First-principles data

With rev-vdW-DF2, we obtain for the reaction Co(acac)3* → Co(CH3C(O)CHC(CH2)O)(acac)2* + H* on Co/Si-terminated CoSi(100) precovered with 2.6 CH3 per nm² (1.56 nm² cell, acac: acetylacetonate) (remark: this method missed its lab check on clean surfaces' barriers; any barrier to entering the layer is left out) an energy of the transition state relative to the gas-phase reactant of -1.20 eV.
Calculations on the reaction Ir(cod)(Cp)* → Ir(cod)* + (Cp)* on Ir(211) precovered with 7.7 O per nm² (1.82 nm² cell, cod: 1,5-cyclooctadiene) with optB88-vdW//rev-vdW-DF2 (remark: the same calculation in rev-vdW-DF2 missed its lab check on clean surfaces' barriers; any barrier to entering the layer is left out; DFT didn't follow the whole path) yield an energy of the transition state relative to the gas-phase reactant of -1.30 eV.
Calculations on the reaction Ru(cymene)(chd)* → Ru(cyclo[CH2CHCHCHCHCH])(cymene)* + H* on Ru(10-15) precovered with 5.9 CO per nm² (1.69 nm² cell, chd: 1,3-cyclohexadiene, cymene: p-cymene) with r2SCAN+rVV10//rev-vdW-DF2 (remark: the same calculation in rev-vdW-DF2 missed its lab check on clean surfaces' barriers; the barrier may be too high, as the path starts above the reactants' lowest state; any barrier to entering the layer is left out) yield an energy of the transition state relative to the gas-phase reactant of -4.88 eV.
With optB88-vdW//rev-vdW-DF2, we obtain for N₂H₄* → NH₂NH* + H* on Mo(110) precovered with 4.5 N(CH₃)₂/nm² (cell cross-section 1.12 nm^2) (remark: the same calculation in rev-vdW-DF2 missed its lab check on clean surfaces' barriers; the layer rearranges into a higher form than its reference, and a lower one may exist; any barrier to entering the layer is left out) an energy of the transition state relative to the gas-phase reactant of -0.23 eV.
Calculations on the reaction Rh(C2H4)2(Cp)* → Rh(C2H4)(Cp)* + C2H4* on Rh(100) with r2SCAN+rVV10//rev-vdW-DF2 (remark: the same calculation in rev-vdW-DF2 missed its lab check; an earlier saddle may be higher) yield an energy of the transition state relative to the gas-phase reactant of -4.06 eV.
Calculations on the reaction Ru(acac)2(CO)2* → Ru(acac)2(CO)* + CO* on Al-terminated RuAl(100) precovered with 14.9 Al per nm² (1.61 nm² cell, acac: acetylacetonate) with optB88-vdW//rev-vdW-DF2 (remark: the same calculation in rev-vdW-DF2 missed its lab check on clean surfaces' barriers; the layer is metastable) yield an energy of the transition state relative to the gas-phase reactant of -0.85 eV.